Calculated properties

Calculations on the point defect $\mathrm{Fe_{Si}}$ in 4H-silicon carbide (4H polytype, charge 0, spin 2, on the hexagonal site of Si, about Cs symmetry, nucleus: Fe with 4 C at 1.98 Å, part of the defect and with the most spin) with DD-PBE0 on HSE06 geometries (remark: transition-metal guests' couplings missed their lab check; the orbital term is left out, and may be large) yield an isotropic ⁵⁷Fe hyperfine coupling a of -9.17 MHz and an axial ⁵⁷Fe hyperfine coupling b (A∥ = a + 2b) of -2.13 MHz.
With DD-PBE0 on HSE06 geometries, we obtain for the $\mathrm{Fe_{i}}$–$\mathrm{Ge_{Si}}$ center in diamond cubic silicon (space group Fd$\bar{3}$m) (charge +1, spin 3/2, about Cs symmetry, nucleus: Fe with 9 Si at 2.41 to 2.79 Å and 1 Ge at 2.83 Å, part of the defect and with the most spin) (remark: transition-metal guests' couplings missed their lab check; the orbital term is left out, and may be large) an isotropic ⁵⁷Fe hyperfine coupling a of -12.9 MHz and an axial ⁵⁷Fe hyperfine coupling b (A∥ = a + 2b) of 2.18 MHz.